{"formula": "initially bare amorphous HfO2 surface modified by 0.8 added HBr per nm²", "case": "recoil ejection of Br from the surface, kick along the outward normal to the Br atom, which has 1 Br-Hf bond to the surface and is outermost, 1.19 nm² cell at 0 K", "xc": "r²SCAN", "remark": "not checked against measurements; a learned potential made the glass", "frozen-atom removal energy (to take neutral Br far away with every atom frozen) [eV]": 4.99}
{"formula": "the reaction MoOF4* → MoOF3* + F* on Mo(110) precovered with 10.7 NH per nm²", "case": "1.12 nm² cell", "xc": "RPBE//rev-vdW-DF2", "remark": "the barrier may be too high, as the path starts above the reactants' lowest state; the layer rearranges into a higher form than its reference, and a lower one may exist", "activation barrier from the adsorbed reactant [eV]": 0.70, "energy of the transition state relative to the gas-phase reactant [eV]": 0.00, "energy of the transition state less that on the clean surface, both relative to the gas [eV]": 1.64}
{"formula": "zinc blende CdTe", "sg": "F-43m, no. 216", "case": "As–As complex (As_Te–As_Te), charge +2", "xc": "r²SCAN", "Bader charge of Cd (one atom 2.5 Å from the defect's centre) [e]": 0.55, "Bader charge of Cd (mean over 2 atoms 3.3 Å from the defect's centre) [e]": 0.59, "Bader charge of Te (one atom 3.5 Å from the defect's centre) [e]": -0.44, "Bader charge of Cd (one atom 3.5 Å from the defect's centre) [e]": 0.60, "Bader charge of Cd (one atom 3.6 Å from the defect's centre) [e]": 0.56, "Bader charge of Te (one atom 4.2 Å from the defect's centre) [e]": -0.57}
{"formula": "bilayer of α-In2Se3-type Al2Se3 (fourfold side down) with its upper layer shifted 5/6 of the cell's long diagonal from AbBcA AcCbA stacking", "case": "sites lettered from the bottom, anions in capitals, AbBcA BaAcB is at 1/3", "xc": "r2SCAN+rVV10", "remark": "not checked against measurements; rough, as the gap is nearly or fully closed", "energy relative to AbBcA BaAcB stacking [meV per unit cell]": 40.62, "interlayer spacing between the facing atomic planes [Å]": 3.663, "electrostatic potential step (vacuum above minus below) [mV]": -3808.8}
{"formula": "(110)-oriented ZnF2 surface", "case": "ligand transfer F* + SOCl2 → Cl* + SOFCl, which hands Cl to a top Zn atom (originally bonded to 5 F), 1.65 nm² cell", "xc": "RPBE//r2SCAN+rVV10", "remark": "not checked against measurements", "adsorption energy before reaction (negative if bound) [eV]": 0.21, "reaction energy (from the separated reactants to the separated products) [eV]": 0.06, "reaction energy (from the separated reactants to the adsorbed products, before desorption) [eV]": 0.59, "desorption energy of the gaseous product [eV]": -0.53, "reaction energy (from the separated reactants to the separated products, in the surface's lowest form found) [eV]": -0.07}
{"formula": "rhombohedral perovskite LaAlO3", "case": "Cl at an interstitial site (Cl_i)", "xc": "r²SCAN", "distance from the Cl atom to its nearest neighbour, O (charge +3) [Å]": 1.85}
{"formula": "gaseous W(CO)5(NMe3)", "case": "name: pentacarbonyl(trimethylamine)tungsten", "xc": "ωB97M-V without VV10//ωB97X-D3(BJ)", "remark": "not checked against measurements", "mean static electronic polarizability [Å³]": 25.9}
{"formula": "substitutional Sn on the Ta site in amorphous Ta4N", "case": "mean over sites", "xc": "r²SCAN", "remark": "not checked against measurements; a learned potential made the glass; other atoms move most in some hops; some hops don't start from their lowest state; some hops differ from the host atom's; only 2 sites gave a value; sites were chosen for an easy hop of the host's atom", "activation energy of the vacancy hop relative to Ta's own (barrier difference less binding) [eV]": -0.32}
{"formula": "solid Ni(tBu-dad)2", "case": "molecular crystal, space group P21/c", "xc": "PBE0-D4//rev-vdW-DF2", "remark": "the same calculation in rev-vdW-DF2 missed its lab check on differences between like compounds", "static sublimation energy (no vibrations) [kJ/mol]": 103.9, "sublimation enthalpy at 298 K [kJ/mol]": 101.0, "D4 dispersion part of the static sublimation energy [kJ/mol]": 125.5}
{"formula": "gas-phase ligand-exchange reaction Hf(N(CH3)2)4 + SiH2I2 → Hf(N(CH3)2)3I + SiH2IN(CH3)2", "xc": "ωB97M-V//ωB97X-D3(BJ)", "remark": "not checked against measurements", "reaction enthalpy at 298 K [kJ/mol]": -107.5, "Gibbs energy of reaction at 100 °C and 1 bar [kJ/mol]": -104.0, "Gibbs energy of reaction at 200 °C and 1 bar [kJ/mol]": -103.3, "Gibbs energy of reaction at 300 °C and 1 bar [kJ/mol]": -102.7, "Gibbs energy of reaction at 400 °C and 1 bar [kJ/mol]": -102.2}
{"formula": "amorphous InZnO_x (In/Zn = 5/1)", "case": "In atom (with a share of the trapped electrons; neighbours O at 2.06, 2.14 and 2.21 Å; nearest metal In at 2.94 Å; 1.52 Å from the defect) at an O vacancy with one H 2.8 Å away (charge -1; as H on metal; the missing O was bonded to 3 In; the metals nearest to the vacant site are In at 1.5 Å, In at 1.9 Å, In at 2.3 Å, In at 2.8 Å and In at 3.4 Å)", "xc": "r²SCAN", "remark": "such values missed their lab check, which had only other elements; a learned potential made the glass; metals trap two of the electrons, and in HSE06 such forms are almost never as stable as charge +1; the sign means little, as η is near 1", "quadrupole coupling C_Q of ¹¹⁵In [MHz]": -221, "field-gradient asymmetry η": 0.95}
{"formula": "Si2H6* → SiH3SiH2* + H* on Co/Si-terminated CoSi(100) with 0.6 iPr-dad per nm²", "case": "1.56 nm² cell, iPr-dad: 1,4-diisopropyl-1,4-diazabutadiene", "xc": "r2SCAN+rVV10//rev-vdW-DF2", "remark": "not checked against measurements; it may split as it lands; the slab's lower magnetic state isn't used", "reaction energy (each species adsorbed separately) [eV]": -0.83}
{"formula": "gas-phase abstraction reaction of F atoms with Ta(CH3)3Cl2 to give Ta(CH2)(CH3)2Cl2 and HF", "xc": "ωB97X-D3(BJ)", "Hirshfeld charge on the Ta in the first product [e]": 0.65, "F-H distance (new bond in the second product) [Å]": 0.93, "F-H Mayer bond order (new bond in the second product)": 0.97, "Hirshfeld charge on the F in the second product [e]": -0.22}
{"formula": "Pt(CH3)3Cp adsorbed on Si-terminated PtSi(011) (axes b < a < c) precovered with 5.7 Cl per nm²", "case": "1.58 nm² cell", "xc": "rev-vdW-DF2", "longest Pt-C bond length within the adsorbate [Å]": 2.35, "longest C-C bond length within the adsorbate [Å]": 1.44}
{"formula": "anatase TiO2", "case": "Co-on-Ti substitution (Co_Ti), net spin 2 μB at charge +1 and 1 μB at charge 0", "xc": "DD-r2SCAN", "remark": "the same atoms are lower as another defect; a lower electronic state was found; the host also self-traps holes; such values missed their lab check", "vertical emission energy if radiative (hole capture at charge 0) [eV]": 0.10, "vertical photoionization energy (hole release from charge +1) [eV]": 2.34}
{"formula": "TiB2", "sg": "P6/mmm", "case": "Rh migration by the vacancy mechanism, on Ti's site, paired with a vacancy of Ti", "xc": "RPBE on r2SCAN geometries", "remark": "not checked against measurements; may not be converged with the cell's size", "solute-vacancy binding energy (positive if they attract) [eV]": 0.61}
{"formula": "single Au adatom on the diamond(111)–H surface at full termination, one H per top C site", "xc": "transition-state theory on r2SCAN+rVV10", "remark": "this method missed its lab check on barriers; a barrier under about 0.01 eV isn't resolved; the search for paths was incomplete; the prefactor is assumed, and may be tenfold off; only a scale, as the barrier is under 3 kT", "rate per path of hopping in the easiest direction (25 °C) [s⁻¹]": 4.9e+12, "rate per path of hopping in the easiest direction (100 °C) [s⁻¹]": 6.5e+12, "rate per path of hopping in the easiest direction (250 °C) [s⁻¹]": 9.5e+12, "rate per path of hopping in the easiest direction (400 °C) [s⁻¹]": 1.3e+13}
{"formula": "γ-InSe (R3m) with 2 % of the Se atoms substituted by P, i.e. 3.4×10²⁰ P per cm³", "case": "bulk layered crystal, periodic array of neutral dopants, site beside 3 In (in its layer's lower half, along z), at the undoped r2SCAN+rVV10 lattice, site symmetry 3m, no spin-orbit coupling", "xc": "TASK on r2SCAN+rVV10 geometries", "remark": "not checked against measurements; another form is close in energy, and other methods may prefer it", "number of free holes per dopant": 1}
{"formula": "quartz-type GeO2", "case": "gadolinium substituting for germanium", "xc": "DD-RSH-CAM", "remark": "the carriers may be the host's own; a charge may not be stable; a further charge may be stable; this method missed its lab check", "highest stable charge [e]": 3}
{"formula": "amorphous InGaZnO4 of low density (5.24 g/cm³)", "case": "In atom (with a share of the trapped electrons; neighbours O at 2.10, 2.25, 2.26 and 2.30 Å; nearest metal In at 2.74 Å; 1.98 Å from the defect) at an O vacancy with one H 3.9 Å away (charge -1; as H on metal; the missing O was bonded to 2 In and 1 Ga; the metals nearest to the vacant site are In at 1.6 Å, In at 2.0 Å, In at 2.9 Å, In at 3.5 Å and Ga at 3.5 Å)", "xc": "HSE06 ΔSCF on r2SCAN geometries", "remark": "not checked against measurements; a learned potential made the glass; metals trap two of the electrons, and in HSE06 such forms are almost never as stable as charge +1; without the cell's charged background, about 0.2 eV higher per unit of positive charge", "core-level In 3d binding-energy shift (relative to its element's mean in the defect-free film) [eV]": -0.15}
{"formula": "Si-I", "case": "Se–Te complex (Se_Si–Te_Si), charge +1, spin 1/2, about C3v symmetry, nucleus: Si with 4 Si at 2.35 to 2.36 Å, 3.87 Å from the atom with the most spin, mean of 3 alike", "xc": "HSE06", "remark": "probably depends on the cell's size; sensitive to the k-mesh; the isotropic part lacks core polarization", "principal ²⁹Si hyperfine value (smallest in size) [MHz]": -15.0, "principal ²⁹Si hyperfine value (middle in size) [MHz]": -15.1, "principal ²⁹Si hyperfine value (largest in size) [MHz]": -17.1}
{"formula": "SiO2 on silicon(001) strained 1.5% in biaxial tension", "case": "Si atom (bonded to 2 O at 1.68 to 1.86 Å and 2 Si at 2.38 Å; 4.7 Å from the defect's centre; 2.2 Å into the Si from the interface) at a Si vacancy (charge +2; 2.1 Å into the Si from the interface) in a stack", "xc": "HSE06", "remark": "one small model of the interface; atoms move off their sites", "intrinsic-atomic-orbital (IAO) charge of Si (ground state) [e]": 0.92}
{"formula": "monoclinic Ga2O3", "case": "N–Sn complex (N_O–Sn_Ga), charge +1, spin 1/2, on the Ga site with 6 O at a mean 2.00 Å and the O site with 3 Ga at a mean 1.87 Å, about Cs symmetry, nucleus: O with 3 Ga at 1.84 to 1.97 Å, 2.91 Å from the atom with the most spin", "xc": "DD-PBE0 on HSE06 geometries", "isotropic ¹⁷O hyperfine coupling a [MHz]": -6.67, "axial ¹⁷O hyperfine coupling b (A∥ = a + 2b) [MHz]": -5.21, "quadrupole coupling eQVzz/h of ¹⁷O [MHz]": 5.97, "net spin on the atom (in its Voronoi cell) [electrons]": 0.029}
{"formula": "one Ga atom on unsupported 1T-PtSe2 monolayer with one missing Pt atom", "case": "where it lands from below", "xc": "r2SCAN+rVV10", "remark": "this method missed its lab check", "height above the sheet's mid-plane [Å]": -1.05}
{"formula": "Zr single atom + V_S(top) + V_S(bottom), nearest pair, in free-standing 1T-PtS2 monolayer", "xc": "HSE06+rVV10 on r2SCAN+rVV10 geometries", "remark": "the same calculation in r2SCAN+rVV10 missed its lab check; may not be converged; the empty opening is metastable", "energy relative to the free atom (at the transition state for passing through) [eV]": -7.60, "energy relative to an adatom on the pristine sheet (at the transition state for passing through) [eV]": -1.75}
{"formula": "α-cristobalite SiO2 (101) with a trimethylsiloxy grafting density of 2.4 nm⁻² and a surface OH density of 2.4 nm⁻²", "case": "intact adsorbed EtCOOH, coverage 0.61 per nm²", "xc": "r2SCAN on r2SCAN+rVV10 geometries", "remark": "one of several forms of this termination; at best metastable, as a reacted form is lower", "shift of the vacuum level by the adsorbate (relative to the adsorbate-free surface) [eV]": -0.15}
{"formula": "amorphous InGaO_x (In/Ga = 3/1)", "case": "O atom (bonded to 2 In and 2 Ga; 2.71 Å from the defect) at interstitial H (charge -1; as H on metal; nearest metals Ga at 1.6 Å, In at 2.3 Å, In at 3.0 Å, Ga at 3.4 Å and In at 3.5 Å)", "xc": "HSE06 on r2SCAN geometries", "remark": "such values missed their lab check; a learned potential made the glass; usually not the lowest form at this charge; includes a lasting rearrangement of the glass; the sign means little, as η is near 1", "quadrupole coupling C_Q of ¹⁷O [MHz]": -2.53}
{"formula": "gaseous SnCl4(thf)", "case": "name: tetrachloro(tetrahydrofuran)tin", "xc": "binary-encounter-Bethe (BEB) theory on G0W0 levels//ωB97X-D3(BJ)", "remark": "this method missed its lab check", "peak total electron-impact ionization cross section [Å²]": 29.2}
{"formula": "hexagonal La2O3", "sg": "P-3m1, no. 164", "case": "F–Sr complex (F_O–Sr_La), charge +1, spin 1/2, on the O site with 6 La at a mean 2.73 Å, about C1 symmetry, nucleus: Sr with 6 O at 2.38 to 2.83 Å and 1 F at 2.82 Å, part of the defect, 2.83 Å from the atom with the most spin", "xc": "DD-PBE0 on HSE06 geometries", "remark": "a lower, rearranged state exists", "quadrupole coupling eQVzz/h of ⁸⁷Sr [MHz]": 54.0, "net spin on the atom (in its Voronoi cell) [electrons]": 0.000}
{"formula": "Ru", "sg": "P63/mmc, no. 194", "case": "(0001) cleavage through a layer of substitutional Fe on Ru sites, 3.95 Fe per nm² or 1 per 4 primitive cells of the plane, neutral cell, cut between atomic planes 2.13 Å apart", "xc": "r2SCAN+rVV10 on r2SCAN geometries", "remark": "not checked against measurements", "change in the rigid work of separation per Fe atom (from the pure crystal's) [eV]": -0.58, "peak traction (in rigid separation, estimated at r2SCAN's peak opening) [GPa]": 39.5, "relative change in the peak traction (from the pure crystal's, estimated at r2SCAN's peak opening) [%]": -5.9}
{"formula": "wurtzite GaN", "case": "Sc–vacancy complex (Sc_Ga–v_Ga), charge 0, spin 3/2, about Cs symmetry, nucleus: Sc with 4 N at 1.99 to 2.11 Å, part of the defect, 4.63 Å from the atom with the most spin", "xc": "r2SCAN on HSE06 geometries", "remark": "not checked against measurements; the sign means little, as η is near 1", "quadrupole coupling eQVzz/h of ⁴⁵Sc [MHz]": 12.7}
{"formula": "antipolar orthorhombic (Pbca) Hf0.5Zr0.5O2 with Y on 12.5% of the cation sites and compensating vacancies on 3.12% of the O sites", "case": "clamped to the polar phase's (111) plane at -2% biaxial strain, in its own lowest orientation, one quasi-random Hf14Zr14Y4O62 cell", "xc": "PBEsol", "remark": "not checked against measurements", "energy relative to the polar Pca21 film [meV per formula unit]": 6.9}